Simulation summary

Formula; Symmetry; Case; Method; Remark; Result
3C-SiC; F-43m; interstitial Al, charge +3, no free-carrier scattering, 1e20 defects/cm³; HSE06 (partly with r²SCAN force constants) + T-matrix and Boltzmann transport; "the same calculation in r2SCAN missed its lab check on dopants that give free carriers; the defect's scattering is probably a little low; may not be converged in the phonon mesh"; "phonon thermal conductivity kph at room temperature for a Casimir length of 20 nm 28.0 W/(m K); phonon thermal conductivity kph at room temperature for a Casimir length of 100 nm 63.3 W/(m K); phonon thermal conductivity kph at room temperature for a Casimir length of 1000 nm 135 W/(m K)"
monoclinic gallium oxide; -; nickel dopant on a gallium site, octahedral Ga site, charge -1, 2 unpaired electrons, no free-carrier scattering, averaged over directions; r²SCAN + T-matrix and Boltzmann transport; "this method missed its lab check on dopants that give free carriers; the defect's scattering is probably a little low; leaves out scattering by the defect's spin or reorientation"; "κL at room temperature with 1 × 10¹⁷ defects/cm³ 18.7 W/(m K); lattice thermal conductivity at room temperature for a defect concentration of 1 × 10¹⁸ cm⁻³ 18.7 W/(m K); kL (300 K, defect conc. 1e19 cm⁻³) 18.7 W/(m K); κL at room temperature with 1 × 10²⁰ defects/cm³ 18.2 W/(m K); lattice part of the thermal conductivity at room temperature with 1 × 10²¹ defects per cm³ 15.1 W/(m K)"
gallium nitride; -; chlorine dopant on a nitrogen site, charge +2, no free-carrier scattering, 1e20 defects/cm³, averaged over directions; HSE06 (partly with r²SCAN force constants) + T-matrix and Boltzmann transport; the same calculation in r2SCAN missed its lab check on dopants that give free carriers; LTC at room temperature with the defect modelled solely by its mass difference ΔM 226 W/(m K)
magnesium oxide; -; arsenic dopant on an oxygen site, neutral, 1 unpaired electron, 1e20 defects/cm³; PBEsol (partly with r²SCAN force constants) + T-matrix and Boltzmann transport; "the same calculation in r2SCAN missed its lab check; leaves out scattering by the defect's spin or reorientation; sensitive to a small gap between the defect's levels"; "LTC at room temperature with the defect modelled solely by its mass difference ΔM 45.2 W/(m K); lattice thermal conductivity κL at room temperature including only the force-constant perturbation of the defect 32.1 W/(m K)"
wurtzite BeO; P63mc; P on Be's site, charge +3, no free-carrier scattering, 1e20 defects/cm³; PBEsol (partly with r²SCAN force constants) + T-matrix and Boltzmann transport; "the same calculation in r2SCAN missed its lab check on dopants that give free carriers; the defect's scattering is probably a little low; from a small supercell, whose images affect the defect strongly; the force constants are rough"; "phonon thermal conductivity normal to the c-axis at room temperature 151 W/(m K); phonon thermal conductivity parallel to the c-axis at room temperature 151 W/(m K)"
bixbyite indium oxide; Ia-3, no. 206; carbon dopant on an oxygen site, charge +4, C relaxed off the site, like an interstitial beside a vacancy, no free-carrier scattering; PBEsol (partly with r²SCAN force constants) + T-matrix and Boltzmann transport; "the same calculation in r2SCAN missed its lab check on dopants that give free carriers; the defect's scattering is probably a little low; the change in the bonds probably reaches beyond the atoms calculated; rough, as an atom is too loosely held to be harmonic"; "κL at room temperature with 1 × 10¹⁷ defects/cm³ 12.8 W/(m K); lattice thermal conductivity at room temperature for a defect concentration of 1 × 10¹⁸ cm⁻³ 12.7 W/(m K); kL (300 K, defect conc. 1e19 cm⁻³) 11.9 W/(m K); κL at room temperature with 1 × 10²⁰ defects/cm³ 8.31 W/(m K)"
aluminum nitride; -; cadmium dopant on an aluminum site, charge -1, no free-carrier scattering, 1e20 defects/cm³, averaged over directions; PBEsol (partly with r²SCAN force constants) + T-matrix and Boltzmann transport; "the same calculation in r2SCAN missed its lab check on dopants that give free carriers; from a small supercell, whose images affect the defect strongly"; LTC at room temperature with the defect modelled solely by its mass difference ΔM 133 W/(m K)
monoclinic HfO2; P21/c; Al on Hf's site, charge -1, no free-carrier scattering, 1e20 defects/cm³, averaged over directions; r²SCAN + T-matrix and Boltzmann transport; "this method missed its lab check on dopants that give free carriers; the defect's scattering is probably a little low; the host's anharmonic force constants fit less well than usual"; lattice thermal conductivity κL at room temperature including only the force-constant perturbation of the defect 10.5 W/(m K)
gallium phosphide; -; carbon dopant on a gallium site, charge +1, no free-carrier scattering, 1e20 defects/cm³; PBEsol (partly with r²SCAN force constants) + T-matrix and Boltzmann transport; the same calculation in r2SCAN missed its lab check on dopants that give free carriers; LTC at room temperature with the defect modelled solely by its mass difference ΔM 65.4 W/(m K)
indium phosphide; -; carbon dopant on a phosphorus site, charge -1, no free-carrier scattering, 1e20 defects/cm³; PBEsol (partly with r²SCAN force constants) + T-matrix and Boltzmann transport; "the same calculation in r2SCAN missed its lab check on dopants that give free carriers; the defect's scattering is probably a little low"; lattice thermal conductivity κL at room temperature including only the force-constant perturbation of the defect 33.5 W/(m K)
zincblende aluminum phosphide; -; Al vacancy, charge -3, no free-carrier scattering; r²SCAN + T-matrix and Boltzmann transport; "this method missed its lab check on dopants that give free carriers; the defect's scattering is probably a little low; the change in the bonds probably reaches beyond the atoms calculated; a lower structure may have been missed; this charge state may not be the stable one"; "κL at room temperature with 1 × 10¹⁷ defects/cm³ 105 W/(m K); lattice thermal conductivity at room temperature for a defect concentration of 1 × 10¹⁸ cm⁻³ 103 W/(m K); kL (300 K, defect conc. 1e19 cm⁻³) 86.2 W/(m K); κL at room temperature with 1 × 10²⁰ defects/cm³ 44.3 W/(m K); lattice part of the thermal conductivity at room temperature with 1 × 10²¹ defects per cm³ 15.2 W/(m K)"
indium arsenide; -; fluorine dopant on an arsenic site, charge +2, F relaxed off the site, no free-carrier scattering, 1e20 defects/cm³; PBEsol (partly with r²SCAN force constants) + T-matrix and Boltzmann transport; "the same calculation in r2SCAN missed its lab check on dopants that give free carriers; the host's gap nearly or wholly closes in this functional; rough, as a distortion around the defect is nearly unstable"; LTC at room temperature with the defect modelled solely by its mass difference ΔM 18.8 W/(m K)
silicon; -; substitutional fluorine dopant, neutral, 1 unpaired electron, F relaxed off the site, like an interstitial beside a vacancy, 1e20 defects/cm³; HSE06 (partly with r²SCAN force constants) + T-matrix and Boltzmann transport; "the same calculation in r2SCAN missed its lab check; leaves out scattering by the defect's spin or reorientation; rough, as its spin state depends on the k-points; rough, as an atom is too loosely held to be harmonic"; "LTC at room temperature with the defect modelled solely by its mass difference ΔM 166 W/(m K); lattice thermal conductivity κL at room temperature including only the force-constant perturbation of the defect 50.3 W/(m K)"
corundum (alumina); -; manganese dopant on an aluminum site, charge -1, 5 unpaired electrons, no free-carrier scattering, averaged over directions; r²SCAN + T-matrix and Boltzmann transport; "this method missed its lab check on dopants that give free carriers; the defect's scattering is probably a little low; leaves out scattering by the defect's spin or reorientation"; "κL at room temperature with 1 × 10¹⁷ defects/cm³ 39.5 W/(m K); lattice thermal conductivity at room temperature for a defect concentration of 1 × 10¹⁸ cm⁻³ 39.4 W/(m K); kL (300 K, defect conc. 1e19 cm⁻³) 38.3 W/(m K); κL at room temperature with 1 × 10²⁰ defects/cm³ 32.2 W/(m K); lattice part of the thermal conductivity at room temperature with 1 × 10²¹ defects per cm³ 19.1 W/(m K)"
baddeleyite (zirconia); -; aluminum dopant on a zirconium site, charge -1, no free-carrier scattering, 1e20 defects/cm³, axes a < b < c; HSE06 (partly with r²SCAN force constants) + T-matrix and Boltzmann transport; "the same calculation in r2SCAN missed its lab check on dopants that give free carriers; the defect's scattering is probably a little low; the host's anharmonic force constants fit less well than usual"; "κL along a at room temperature 9.49 W/(m K); lattice thermal conductivity along the b axis at room temperature 11.2 W/(m K); κph (⊥ ab, T = 300 K) 8.43 W/(m K)"
boron nitride; F-43m, no. 216; phosphorus dopant on a nitrogen site, neutral; HSE06 (partly with r²SCAN force constants) + T-matrix and Boltzmann transport; the same calculation in r2SCAN missed its lab check; "κL at room temperature with 1 × 10¹⁷ defects/cm³ 904 W/(m K); lattice thermal conductivity at room temperature for a defect concentration of 1 × 10¹⁸ cm⁻³ 894 W/(m K); kL (300 K, defect conc. 1e19 cm⁻³) 817 W/(m K); κL at room temperature with 1 × 10²⁰ defects/cm³ 558 W/(m K); lattice part of the thermal conductivity at room temperature with 1 × 10²¹ defects per cm³ 266 W/(m K)"